DFT results

1. AlRh3Gd2 (space group R-3m), P = 5 GPa: PBEsol+U+SOC magnetization M 2.36 μB per atom
2. Ni7Ta (space group Fm-3m), +1.5% strain applied along the [110] axis: DFT (PBEsol) (remark: doubtful) magnetization M 0.08 μB per atom
3. cubic perovskite VSrO3, +1.5% strain applied along the [110] axis: rSCAN (remark: doubtful) magnetization M 0.20 μB per atom
4. LaNiNb2O7Cl (space group P4/mmm): r2SCAN-L magnetization M 0.17 μB per atom
5. Ni4Pt7 (space group P-1), (010)-plane biaxial strain: -1%: DFT (PBEsol) magnetization M 0.40 μB per atom
6. Co4NiCu5 (space group P3m1): DFT (r2SCAN) magnetization M 0.80 μB per atom
7. Al4Fe2Mn (space group R-3m): DFT (LDA) (remark: not the ground state) magnetization M 0.68 μB per atom
8. Mn6Te5S (space group R3), +1.6% strain applied along the [11-20] axis: r2SCAN+rVV10 magnetization M 0.00 μB per atom
9. CdFe5 (space group Cmmm): hybrid DFT (HSE06) magnetization M 2.45 μB per atom
10. Al4CoIr5 (space group P4/mmm), P = 20 GPa: DFT (r2SCAN) magnetization M 0.28 μB per atom
11. NdPt2SiGe (space group I4mm), +1.2% shear strain between [001] and [100]: MS0 magnetization M 0.65 μB per atom
12. Sn2VSSe5 (space group P3m1): MS2 magnetization M 0.12 μB per atom
13. Ni2PdPtMn2 (space group P4/mmm): MGGAC magnetization M 1.68 μB per atom
14. manganese mononitride (space group I4/mmm), (001)-plane biaxial strain: +2%: hybrid DFT (HSE06) magnetization M 0.00 μB per atom
15. NiCrF6 (space group R-3): GAM magnetization M 0.00 μB per atom
16. VMnFeMg (space group P42/mmc): r2SCAN+rVV10 (remark: doubtful) magnetization M 0.90 μB per atom
17. Al2Ti6Ni3Ir (space group P3m1): DFT (PBEsol) magnetization M 0.03 μB per atom
18. MnNi5Ga4 (space group P4/mmm): DFT (r2SCAN) magnetization M 0.49 μB per atom
19. Mn3Ge (space group Pm-3m), +3% strain applied along the [001] axis: WC magnetization M 1.26 μB per atom [measured: unstrained Mn3Ge (D0_22, I4/mmm): saturation moment per atom = 0.23 μB (298 K, composition Mn3.4Ge)]
20. Mn2NbSc (space group P4/mmm): DFT (r2SCAN) magnetization M 0.96 μB per atom
21. CoFeC (space group P2/m), moments aligned ↑↑↓↓: DFT (PBEsol) magnetization M 0.00 μB per atom
22. W2CoLa2Sr2O12 (space group R-3m): DFT (PBEsol) magnetization M 0.16 μB per atom
23. CdFe2Ti (space group P4/mmm): rVV10 (remark: doubtful) magnetization M 0.49 μB per atom
24. BiDy2O2 (space group I4/mmm), P = 2.5 GPa: PBEsol+SOC magnetization M 1.93 μB per atom
25. ordered WVS0.5Te3.5 (space group P3m1), (0001) biaxial strain, ε_∥ = +2%, ε_⊥ = 0: rev-vdW-DF2 magnetization M 0.15 μB per atom
26. MoPbF6 (space group P312), +3% strain applied along the [0001] axis: sX-LDA magnetization M 0.25 μB per atom
27. SnV3O8 (space group P2), (100)-plane biaxial strain: +2.25%: hybrid DFT (HSE06) magnetization M 0.25 μB per atom
28. CrVW3N5 (space group R3m): DFT (PBEsol) (remark: not the ground state) magnetization M 0.29 μB per atom
29. Pd2PtMn3 (space group P4/mmm): WC (remark: not the ground state) magnetization M 2.19 μB per atom
30. PuGe2 (space group C2/c): DFT (LDA) magnetization M 0.00 μB per atom
31. AlMnSc2O6 (space group R3): AM05 magnetization M 0.40 μB per atom
32. AmRbO2F2 (space group R-3m), (11-20)-plane biaxial strain: +0.75%: DFT (PBEsol) magnetization M 0.67 μB per atom